Simulation summary

| Formula | Space group | System | Method | Electron affinity χ [eV] | experimental value |
|---|---|---|---|---|---|
| (11-20)-oriented hexagonal LaBr3 surface | - | terminated by Br over Br, from the bulk band edges | r2SCAN+rVV10 | 3.9 | - |
| (001)-oriented beta-ZrMo2O8 surface | - | terminated by O over O and O, from the bulk band edges | r2SCAN meta-GGA | 5.1 | - |
| (10-10)-oriented YScO3 surface | P6_3/mmc | terminated by ScO2 over Y2O2, from the bulk band edges | HSE06 hybrid DFT | 1.5 | - |
| (311)-oriented Cu2ZnO4 surface | Fd-3m | terminated by 2 O (out of 3 O) over O, from the bulk band edges | r2SCAN meta-GGA | 6.0 | - |
| (0001)-oriented rhombohedral MoS2 surface | - | terminated by S over Mo, from the bulk band edges | r2SCAN+rVV10 | 4.3 | MoS2 (P63/mmc): electron affinity 4 eV |
| (40-1)-oriented AgCuZrTe3 surface | C2/m | terminated by Te over Cu and Te, from the bulk band edges | HSE06 hybrid DFT | 4.4 | - |
| (10-10)-oriented SrCu2GeS4 surface | P3_221 | terminated by a half-occupied layer of S over Ge, from the bulk band edges | r2SCAN meta-GGA | 3.4 | - |
| (102)-oriented LaAsTe surface | Pnma | terminated by a half-occupied layer of As over Te, from the bulk band edges | r2SCAN+rVV10 | 4.4 | - |